First-principles data

harmonic transition-state theory on rev-vdW-DF2 gives CH<sub>2</sub>C* → CH<sub>2</sub>* + C* on the Si/Ti-terminated C54-TiSi<sub>2</sub>(131) surface (a < b < c) (remark: this method missed its lab check on barriers; the surface itself rearranges) a log10 k<sub>b</sub> (s⁻¹ per site, unit coverages) at 300 °C of 2.0.

harmonic transition-state theory on rev-vdW-DF2 gives the reaction W(CH3NCH2)(N(CH3)2)* → W(N(CH3)2)* + CH3NCH2* on Si-terminated tetragonal WSi2(112) (remark: this method missed its lab check on barriers; the surface itself rearranges; a much lower path may exist; an earlier saddle may be higher) a log10 k<sub>b</sub> (s⁻¹ per site, unit coverages) at 300 °C of 7.1.

harmonic transition-state theory on optB88-vdW//rev-vdW-DF2 gives the reaction Al(iPr-amd)I* → Al(iPr-amd)* + I* on Al/Ni-terminated NiAl(110) (iPr-amd: N,N'-diisopropylacetamidinate) (remark: the same calculation in rev-vdW-DF2 missed its lab check on barriers) a log10 k<sub>b</sub> (s⁻¹ per site, unit coverages) at 300 °C of 10.6.

harmonic transition-state theory on rev-vdW-DF2 predicts that chlorine transfer from adsorbed SiCl<sub>2</sub>I<sub>2</sub> to the Si-terminated (10-11) surface of hexagonal MoSi<sub>2</sub> to form adsorbed SiClI<sub>2</sub> (remark: this method missed its lab check on barriers; the surface itself rearranges; an earlier saddle may be higher) has a log10 k<sub>b</sub> (s⁻¹ per site, unit coverages) at 300 °C of 0.2.

harmonic transition-state theory on rev-vdW-DF2 gives the dissociation step SiO(a) → O(a) + Si(a) on PtSi(011) (Si-terminated, b < a < c) (remark: this method missed its lab check on barriers; the surface itself rearranges) a log10 k<sub>b</sub> (s⁻¹ per site, unit coverages) at 300 °C of 11.4.

harmonic transition-state theory on rev-vdW-DF2 predicts that the reaction between adsorbed Si<sub>3</sub>H<sub>8</sub> and one fluorine adatom yielding surface-bound SiH<sub>3</sub>SiH<sub>2</sub>SiH<sub>2</sub> and HF on the Si-terminated (011) face of IrSi (axes chosen so that b < a < c) (remark: this method missed its lab check on barriers; an adsorbate has partly split) has a log10 k<sub>b</sub> (s⁻¹ per site, unit coverages) at 300 °C of -3.8.

harmonic transition-state theory on rev-vdW-DF2 gives the carbon-depositing step CH<sub>2</sub>C* → CH<sub>2</sub>* + C* on mixed aluminum/cobalt-terminated CoAl(110) (remark: this method missed its lab check on barriers; a lower minimum than the products' lies just after the saddle) a log10 k<sub>b</sub> (s⁻¹ per site, unit coverages) at 300 °C of 1.1.

harmonic transition-state theory on rev-vdW-DF2 predicts that the reaction CH3C* → CH3* + C* on Sc/Si-terminated ScSi(010) (axes c < a < b) (remark: this method missed its lab check on barriers; the program warned about an electronic state) has a log10 k<sub>b</sub> (s⁻¹ per site, unit coverages) at 300 °C of 3.0.

harmonic transition-state theory on RPBE//rev-vdW-DF2 gives the reaction Ti(NH)F3* → Ti(HF)NF2* on N/Ti-terminated TiN(100) (remark: a bond is so stretched that an adsorbate may be little more than its pieces) a log10(k_−1/s⁻¹), reverse step, T = 300 °C of 13.1.

harmonic transition-state theory on r²SCAN+rVV10//rev-vdW-DF2 gives Mo(NH)Br<sub>4</sub>* decomposition to Mo(NH)Br<sub>3</sub>* + Br* over Mo/N-terminated β-Mo<sub>2</sub>N(001) (remark: the same calculation in rev-vdW-DF2 missed its lab check on barriers; the program warned about an electronic state) a log10 k<sub>b</sub> (s⁻¹ per site, unit coverages) at 300 °C of 1.1.

harmonic transition-state theory on rev-vdW-DF2 predicts that the conversion of surface-bound Al(CH3)3Cl and RuCl3 into surface-bound Al(CH3)2Cl and Ru(CH3)Cl3 on Ru(0001) (remark: this method missed its lab check on barriers; the barrier may be far too high, as the path may not begin at the reactant's lowest pose; the path may not begin at the reactant's pose; only an estimate, as no saddle converged) has a log10 k<sub>b</sub> (s⁻¹ per site, unit coverages) at 300 °C of 2.1.

harmonic transition-state theory on RPBE//rev-vdW-DF2 predicts that cleavage of bromine from surface-bound SiBrCl<sub>3</sub>, with SiCl<sub>3</sub> and Br both staying adsorbed, on NbSi<sub>2</sub>(10-12) terminated by silicon has a log10 k<sub>b</sub> (s⁻¹ per site, unit coverages) at 300 °C of 0.5 and a reactive sticking coefficient at 300 °C (log10) of -11.9.